As1 Be2 P3 Sn2 (C2) / r2SCAN / shortest distance from As to its first shell of neighbours: 2.277 Å / longest distance from As to its first shell of neighbours: 2.277 Å
Ca2 Cd1 Se4 Zn1 (R3m) / MS-PBEl / volume: 31.5 Å³/atom
NbRu (Cmcm) / PBEsol / density of states within about 0.2 eV of the Fermi level: 0.756 states/eV per atom / mean Fermi velocity: 4.048 10⁵ m/s / Drude plasma energy (mean over directions): 5.088 eV / resistivity times mean free path, ρλ (mean over directions): 9.225 10⁻¹⁶ Ω m²
lead(II) metasilicate (Pm-3m), -1.5% isotropic strain within the (001) plane / PBEsol / energy relative to the unstrained cell: 4.173 meV/atom / mean in-plane stress, positive in tension: -4.466 GPa
Ca1 Cs1 N3 O6 (R3) / PBEsol / static dielectric constant: 5.7
Cd1 Mg2 Te4 Zn1 (P-4m2) / WC (remark: without LO-TO splitting) / highest zone-center phonon: 294 cm-1
strontium aluminum niobate (Fm-3m) / vdW-DF-cx / volume: 11.9 Å³/atom
CuAu-ordered GaAlAs2 (P-4m2), at 2 GPa / PET-MAD-S 1.6 (machine-learned potential) / mean lattice thermal conductivity at 300 K: 42.24 W/(m K) / lattice thermal conductivity across the c axis at 300 K: 43.32 W/(m K) / lattice thermal conductivity along the c axis at 300 K: 40.07 W/(m K) / mean lattice thermal conductivity at 300 K with a single isotope of each element: 42.96 W/(m K) [experiment: Al0.5Ga0.5As (alloy, F-43m) at ambient pressure: thermal conductivity 11 W/(m K) (alloy)]